{"formula": "orthorhombic Cd2HgSe2Te", "sg": "Imm2", "xc": "DFT (PBEsol)", "volume [Å³ per atom]": 30.2}
{"formula": "MoWFe2Pt4", "sg": "P4/mmm", "case": "1 + 1 superlattice", "xc": "mBEEF", "volume [Å³ per atom]": 14.1}
{"formula": "hexagonal AuSnU", "sg": "P63/mmc", "xc": "r2SCAN meta-GGA", "volume [Å³ per atom]": 22.1}
{"formula": "orthorhombic TaTiW2", "sg": "Pmma", "case": "(2+2) SL", "xc": "r2SCAN meta-GGA", "volume [Å³ per atom]": 16.4}